First-principles data

formula  system  functional  remark  stable charge state across the a-InGaZnO4 band gap [e]
gallium on the hafnium site near the interface of a-HfO2 on a-InGaZnO4  2.0 Å from interface 2 in a-HfO2, coordinated by 6 O  r2SCAN  one site in one model; shallow levels aren't counted  -1
an O vacancy with added H and F near the interface of amorphous SiO2 on amorphous InGaZnO4  1.6 Å into the amorphous SiO2 from interface 1  HISS  one site in one model; shallow levels aren't counted; includes a wider rearrangement of the stack  2